First-principles data

Within PET-OMAD-S (machine-learned potential), Ti$_{8}$LiPdZn$_{2}$ (space group No. 139) is found to have a volume of 16 Å³ per atom.

Ba2PdHg3Ga4 (space group P-4m2) was studied in HSE06, where its volume equals 25 Å³ per atom.